Computed values

B3LYP-D4/C-PCM gives the first transition state in the aqueous cleavage of the Si-N bond of Si(NH2)2F-NHSiH3 (a cluster model of silicon nitride) by HF (no further explicit waters, etchant at 1 mol/L, associative path; at this point: Si-F forms and H transfer) a d(Si–N) for the bond to the leaving group of 1.818 Å, an imaginary frequency magnitude of 177 cm-1, a forming Si–F bond distance of 2.575 Å and a ∠(incoming group···central atom–leaving group) of 65 °.

B3LYP-D4/C-PCM predicts that the fifth transition state in the aqueous cleavage of the Si-N bond of Si(NH2)2(OH)-N(SiH3)2 (a cluster model of silicon nitride) by HF (3 further explicit waters, etchant at 1 mol/L, associative path; at this point: H transfer) has a d(Si–N) for the bond to the leaving group of 2.031 Å and an imaginary frequency magnitude of 1010 cm-1.

B3LYP-D4/C-PCM gives the first intermediate in the aqueous cleavage of the Si-N bond of Si(OH)3-NH2 (a cluster model of silicon nitride) by F⁻ (3 further explicit waters, etchant at 1 mol/L, associative path; at this point: adduct) a d(Si–N) for the bond to the leaving group of 1.747 Å, an interatomic distance between Si and F in the new bond of 1.767 Å and an angle subtended at the central atom by the added group and the leaving group of 89 °.

B3LYP-D4/C-PCM gives the first intermediate of Si-N bond cleavage by H3PO4 in the silicon nitride cluster model Si(NH2)F2-N(SiH3)2 in water (3 further explicit waters, etchant at 1 mol/L, associative path; at this point: adduct) a d(Si–N) for the bond to the leaving group of 1.742 Å, an interatomic distance between Si and O in the new bond of 1.712 Å and an angle subtended at the central atom by the added group and the leaving group of 115 °.

B3LYP-D4/C-PCM gives the first intermediate in the aqueous cleavage of the Si-N bond of Si(OPO(OH)2)(OH)2-NHSiH3 (a cluster model of nitride in phosphoric acid) by HF2⁻ (3 further explicit waters, etchant at 1 mol/L, associative path; at this point: adduct) a d(Si–N) for the bond to the leaving group of 1.725 Å, an interatomic distance between Si and F in the new bond of 1.729 Å and an angle subtended at the central atom by the added group and the leaving group of 92 °.

B3LYP-D4/C-PCM gives the second intermediate in the aqueous cleavage of the Si-N bond of Si(NHSiH3)2F-NHSiH3 (a cluster model of silicon nitride) by HF with H3PO4 (3 further explicit waters, etchant at 1 mol/L, its parts already together, associative path; at this point: adduct) a d(Si–N) for the bond to the leaving group of 1.845 Å.

B3LYP-D4/C-PCM gives the second transition state in the aqueous cleavage of the Si-N bond of Si(NHSiH3)F2-NHSiH3 (a cluster model of silicon nitride) by HF with H3O⁺ (3 further explicit waters, etchant at 1 mol/L, its parts already together, associative path; at this point: H transfer) a d(Si–N) for the bond to the leaving group of 1.793 Å and an imaginary frequency magnitude of 832 cm-1.

B3LYP-D4/C-PCM gives the first intermediate in the aqueous cleavage of the Si-N bond of Si(NH2)2(OH)-NHSiH3 (a cluster model of silicon nitride) by water (helped by ethylenediamine) (3 further explicit waters, etchant at 1 mol/L, associative path; at this point: adduct) a d(Si–N) for the bond to the leaving group of 1.757 Å.

B3LYP-D4/C-PCM predicts that the third intermediate in the aqueous cleavage of the Si-N bond of Si(NH2)3-NHSi(OH)3 (a cluster model of silicon nitride) by water (helped by H3PO4) (3 further explicit waters, etchant at 1 mol/L, associative path; at this point: adduct) has a d(Si–N) for the bond to the leaving group of 1.712 Å, an interatomic distance between Si and O in the new bond of 1.624 Å and an angle subtended at the central atom by the added group and the leaving group of 126 °.

B3LYP-D4/C-PCM predicts that intermediate 2 of SiF3-N(SiH3)2 + H2O (Si–N scission, NH3-assisted, aqueous, silicon nitride cluster model) (3 further explicit waters, etchant at 1 mol/L, associative path; at this point: adduct) has a d(Si–N) for the bond to the leaving group of 1.741 Å, an interatomic distance between Si and O in the new bond of 1.690 Å and an angle subtended at the central atom by the added group and the leaving group of 122 °.

B3LYP-D4/C-PCM predicts that the sixth transition state in the aqueous cleavage of the Si-N bond of Si(NH2)3-NHSiH3 (a cluster model of silicon nitride) by water (helped by H2SO4) (3 further explicit waters, etchant at 1 mol/L, its parts already together, associative path; at this point: H transfer) (remark: the vibrations don't confirm a saddle) has a d(Si–N) for the bond to the leaving group of 1.792 Å.

B3LYP-D4/C-PCM predicts that the 2nd Si-N scission intermediate (Si nitride model cluster: Si(NH2)(OH)2-N(SiH3)2, etchant: H3PO4, solvent: water) (3 further explicit waters, etchant at 1 mol/L, associative path; at this point: adduct) has a d(Si–N) for the bond to the leaving group of 2.003 Å.